Simulation summary

HSE06 gives a neutral gold vacancy defect (Vac_Au) in Al3AuPt2Zr3 in P31m (54-atom supercell) a density of states within about 0.4 eV of the Fermi level of 0.438 states/eV per atom. PET-OMat-S (machine-learned potential) predicts that GaRu4Ti5 in P4/mmm (remark: without LO-TO splitting) has a highest zone-center phonon of 345 cm-1. HSE12s predicts that the (11-20) surface of Sc3O in P6322 (11.1 Å film) has a calculated band gap of 0.00 eV. r2SCAN gives a sulfur atom occupying a nitrogen lattice site (S_N) (site 1 of 4) in CHf4N4Zr in I4mm (sublattice concentration 1/20) (remark: doubtful) a substitution energy of 2.58 eV. PBEsol predicts that a barium atom occupying a strontium lattice site (Ba_Sr) in GaMgNiSr in R3m (sublattice concentration 1/8) has a substitution energy of 0.15 eV. HSE06 predicts that a neutral Se-on-Cu antisite in NaCuMnSe2 in Cm (30-atom cell, from the pure elements) (remark: doubtful: it includes the strain energy of another functional's geometry) has a formation energy of 3.24 eV. HSE06 gives a (0001) slab of Al4Co2Ir in R-3m (6.5 Å slab) a density of states within about 0.2 eV of the Fermi level of 0.489 states/eV per atom. LAK predicts that neutral sulfur on the selenium site (S_Se) (next to 4 Zn) in HgS4Se2Zn5 in P1 (24-site supercell, all Δμ = 0 relative to the elemental phases) (remark: doubtful: it includes the strain energy of another functional's geometry) has a formation energy of -0.46 eV.